## Au4In3Sb3 in #156, V_{Au}[0] center (site 4 of 4), 30-atom host supercell
LDA results
DOS near EF (about ±0.4 eV): 0.381 states/eV per atom

## Zn6S3SeTe2 in #8, V_{Zn}[0] center (site 6 of 6), 24-site supercell, all Δμ = 0 relative to the elemental phases
GGA-PBEsol results
remark: doubtful: it relaxed to a cell whose proportions differ from the given one's by over 8%
formation enthalpy: 2.37 eV

## HgGaTeI in P3m1, sheet, 1 layer
optB88-vdW results
remark: doubtful
EA: 3.93 eV

## Al5As3Sb2 in Imm2, (010) surface, 10.4 Å film
r²SCAN results
theoretical band gap: 0.87 eV